First-principles data

compound  space group  system  method  remark  result
CH₃ adsorbed on the clean Ir(111) surface  -  coverage 0.98 × 10¹⁴ cm⁻², molecular state  RPBE  -  shortest bond from adsorbate C to surface Ir 2.14 Å
fluorinated (101̄0) facet of wurtzite-phase ZnO carrying 11.9 F per square nanometre  -  reaction Zn* + F* + Sn(acac)2(g) → Zn(acac)* + SnF(acac)(g) at a top Zn atom (originally bonded to 4 F and 1 O), 1.34 nm² supercell  rev-vdW-DF2//r2SCAN+rVV10  not checked against measurements; the surface is metastable, as it has a lower form  reaction energy of the ligand's uptake -0.75 eV
c-silicon  -  oxygen substitutional (O_Si), charge q = 0, off-site relaxation of O, quasi-interstitial beside the vacant site  r2SCAN + T-matrix and Boltzmann transport  this method missed its lab check; rough, as it's largely extrapolated to long waves  lattice thermal conductivity at 300 K (1e21 defects/cm³) 15.8 W/(m K)
molybdenum (Mo)  Im3̄m  tungsten impurity atoms dissolved  PBEsol on r2SCAN geometries  the same calculation in r2SCAN missed its lab check on differences between solutes  equilibrium activation energy of diffusion by vacancies, from its most stable site 4.45 eV
OH-terminated amorphous Al₂O₃ (7.2 OH nm⁻²)  -  surface Al atom (bonded to 4 O; 3.0 Å below the adsorbate-free surface's top heavy atom) beside reacted Hf(NEtMe)4 (turned into C12H33HfN4 (with H from the slab, on O)), adsorbate coverage of 0.45 per nm²  r2SCAN ΔSCF on r2SCAN+rVV10 geometries  its lab check passed, but had no case like this; one small patch, and a learned potential made the glass; the surface is metastable, as it has a lower form; its calibration, in a metal, may not carry over; other products may be lower  core-level Al 2p3/2 binding energy (from the vacuum level of the adsorbate-free surface, calibrated to one measured line) 79.30 eV
quartz (silica)  P3₂21  hydrogen interstitial (Hᵢ), charge +1, C1 symmetry, local vibrational mode: the 2nd highest of 2, a bend or wag of H across its bond to O  r2SCAN  may depend on the cell's size and k-points  share of the mode's kinetic energy (on the defect's H) 0.83; share of the mode's kinetic energy (on an O 1.00 Å from the defect's H) 0.09; angle of the motion from the c axis (for the defect's H) 57 degrees
O interstitial in 1:1:2 (In:Ga:Zn) amorphous In-Ga-Zn oxide  -  peroxide site, bond lengths at q = 0: O(1)–Ga 1.96 Å, O(1)–Zn 2.06 Å, O(2)–Ga 1.88 Å, O(2)–Zn 1.93 Å  HSE06 (relaxed in HSE06)  a learned potential made the glass; not checked against measurements, and a related check on crystals missed; the RPA puts such levels lower in energy; one site in one model  transition level below conduction band (0/-2) 1.42 eV
gas-phase silylation MoH2Cp2 + SiH4 → MoH2(SiH3)Cp + CpH  -  -  transition-state theory with Eckart tunneling on ωB97M-V//ωB97X-D3(BJ)  not checked against measurements; part of the path wasn't followed, so the barrier may be higher; needs a change of spin, so may be far slower  log10 of the reaction probability per collision (100 °C, singlet path, high-pressure limit) -31.0; log10 of the reaction probability per collision (200 °C, singlet path, high-pressure limit) -23.8; log10 of the reaction probability per collision (300 °C, singlet path, high-pressure limit) -19.8; log10 of the reaction probability per collision (400 °C, singlet path, high-pressure limit) -17.4
gas-phase dissociation MoCl(NCMe)2 → Mo(NCMe)2 + Cl  -  NCMe: acetonitrile  PBE0-D3(BJ)//ωB97X-D3(BJ)  not checked against measurements  bond dissociation energy at 0 K 4.60 eV
charge-compensated Al/Ce co-doped polar orthorhombic ZrO₂ (Pca2_1) with Al on 6.25% and Ce on 3.12% of cation sites and vacancies on 1.56% of O sites  -  at zero stress, single quasirandom Zr₂₉Al₂CeO₆₃ supercell without domain walls, tensor axes: 1 long axis, 3 along P (P = 0 in fluorite)  HSE06  not checked against measurements  elastic constant C44 79 GPa; elastic constant C55 55 GPa; elastic constant C66 96 GPa
the reaction Si2H6* → 2 SiH3* on Si-terminated C49-TiSi2(021) (axes a < c < b)  -  -  harmonic transition-state theory on optB88-vdW//rev-vdW-DF2  the same calculation in rev-vdW-DF2 missed its lab check on barriers; the path may rise further; only an estimate, as no saddle converged; further bonds break past the saddle  log10 of the forward rate constant in s⁻¹ (200 °C) 10.5; log10 of the forward rate constant in s⁻¹ (300 °C) 10.8; log10 of the forward rate constant in s⁻¹ (400 °C) 11.0; log10 of the backward rate constant in s⁻¹ (300 °C, per site at unit coverages) -1.2; log10 of the reaction probability per collision from the gas (300 °C) -2.0
cubic rocksalt (B1) Al₀.₆₇Sc₀.₃₃N with 8.33% gallium substitution on the cation sublattice  -  0 GPa, Al₂₈Sc₁₆Ga₄N₄₈ quasirandom supercell, single configuration  r2SCAN+rVV10  -  volume per cation site 18.87 Å³
reactant-complex minimum on the gas-phase potential energy surface for the oxidative addition Rh(CH₂CHCH₂)(CO) + CH₃CH₂I → Rh(CH₂CHCH₂)(C₂H₅)I(CO)  -  calculated as a singlet  r2SCAN-D4//ωB97X-D3(BJ)  not checked against measurements  enthalpy at 298 K relative to the separated reactants -109.5 kJ/mol
bare Ru(0001) slab  -  reaction RuO4 → RuO4* (between the inhibitors) at a full inhibitor layer of hexafluoroacetylacetone (enol) (bound by Hhfac → C5HO2F6* + ½ H2; 2.5 per nm²), surface cell area 1.57 nm²  rev-vdW-DF2//r2SCAN+rVV10  not checked against measurements; the top may be a constrained point on the way into the layer  transition-state energy (relative to the separated reactants) 0.36 eV; activation barrier (from the adsorbed state) 0.59 eV
non-crystalline InGaZnO₄ formed by cooling at 270 kelvin per picosecond  -  Ga atom (bonded to 4 O; 2.48 Å from the defect) at an O vacancy (charge +2; the missing O was bonded to 1 In, 1 Ga and 1 Zn; nearest metals Zn at 2.0 Å, In at 2.3 Å, Ga at 2.5 Å, Zn at 3.1 Å and In at 3.3 Å)  LAK on r2SCAN geometries  such values missed their lab check; a learned potential made the glass  quadrupole coupling C_Q of ⁷¹Ga -22.0 MHz
the gas-phase reaction Sc(Me-amd)3 → ScH(Me-amd)2 + CH3NC(CH3)NCH2  -  Me-amd: N,N'-dimethylacetamidinate  ωB97M(2)//PBE0-D3(BJ)  not checked against measurements  reaction enthalpy at 298 K 322.3 kJ/mol
the second transition state in the aqueous cleavage of the Si-C bond of Si(NH2)3-CH2SiH3 (a cluster model of SiCN) by water  -  3 further explicit waters, in pure water, associative path; at this point: Si-O forms and 2 H transfers  ωB97M-V/SMD//B3LYP-D4  -  Si-C Wiberg bond order (bond to the leaving group) 0.75; intrinsic atomic orbital charge on the central Si 1.66 e; intrinsic atomic orbital charge on the leaving C -1.08 e; Si-O Wiberg bond order (forming bond) 0.14
AlMe2Cl adsorbed on amorphous Si3N4 with 4.3 NH2 and 4.3 NH per nm²  -  coverage 0.86 × 10¹⁴ cm⁻², molecular state  rev-vdW-DF2//r2SCAN+rVV10  not checked against measurements; one small patch, and a learned potential made the glass; the surface is metastable, as it has a lower form  adsorption energy (against half a free [AlMe2Cl]2 molecule) -1.17 eV
amorphous Ta₂O₅ surface with an OH density of 4.7 nm⁻²  -  reaction [C2H3O2]* + Ru(tmm)(CO)3 → [C2H3O2]Ru(tmm)(CO)2* + CO (Ru(tmm)(CO)3 = tricarbonyl(trimethylenemethane)ruthenium) at a full inhibitor layer of acetic acid (bound by AcOH + OH* → C2H3O2* + H2O; 3.9 per nm²), surface cell area 1.27 nm²  rev-vdW-DF2//r2SCAN+rVV10  not checked against measurements; from a constrained structure, not a true saddle; one patch of a glass that a learned potential made; the slab has a lower form  transition-state energy (relative to the separated reactants) 1.20 eV; activation barrier (from the adsorbed state) 1.85 eV
gaseous HfCl3(OPh)  -  name: trichloro(phenoxo)hafnium  binary-encounter-Bethe (BEB) theory on Hartree-Fock orbitals with an ωB97M-V threshold  not checked against measurements; Hartree-Fock's electronic state may differ from DFT's  electron-impact ionization rate coefficient (Maxwellian electrons, kT = 2 eV) 5.6e-16 m³/s; electron-impact ionization rate coefficient (Maxwellian electrons, kT = 3 eV) 4.5e-15 m³/s; electron-impact ionization rate coefficient (Maxwellian electrons, kT = 5 eV) 3.1e-14 m³/s; electron-impact ionization rate coefficient (Maxwellian electrons, kT = 10 eV) 1.7e-13 m³/s
amorphous In-Ga-Zn oxide (In:Ga:Zn = 2:1:2)  -  O atom (bonded to 1 In, 1 Ga and 1 Zn; 1.73 Å from the defect) at an O vacancy holding two H (charge +2; as one H on metal and a hydroxyl; the missing O was bonded to 3 In and 1 Ga; nearest metals Ga at 1.8 Å, In at 2.3 Å, In at 2.5 Å, In at 2.5 Å and Ga at 3.6 Å)  LAK on r2SCAN geometries  such values missed their lab check; a learned potential made the glass  quadrupole coupling C_Q of ¹⁷O 2.81 MHz
gaseous RhCl2(NH2)  -  name: amidodichlororhodium  CCSD(T)//ωB97X-D3(BJ)  not checked against measurements; a ground state's spin is unsure  vertical ionization energy 9.33 eV; vertical electron affinity 2.03 eV; adiabatic electron affinity 3.01 eV
reaction Al(CH3CH(CH2)CH3)2(Cp)* → Al(CH3CH(CH2)CH3)2* + (Cp)* on Al-terminated γ-TiAl(110)  -  -  harmonic transition-state theory on r2SCAN+rVV10//rev-vdW-DF2  the same calculation in rev-vdW-DF2 missed its lab check on barriers; no saddle was found on the path; the slab's lower magnetic state isn't used  log10 of the backward rate constant in s⁻¹ (300 °C, per site at unit coverages) 5.3; log10 of the reaction probability per collision from the gas (300 °C) 0.0
missing oxygen atom in amorphous Ga-Zn oxide with an Ga-to-Zn atomic ratio of 2:1  -  mean of the samples  HSE06 + transition-state theory with r2SCAN prefactors  a learned potential made the glass; not checked against measurements  log10 of the defect's diffusivity in cm²/s (charge +2, at 100 °C) -22.6; log10 of the defect's diffusivity in cm²/s (charge +2, at 200 °C) -18.1; log10 of the defect's diffusivity in cm²/s (charge +2, at 300 °C) -15.2; log10 of the defect's diffusivity in cm²/s (charge +2, at 400 °C) -13.2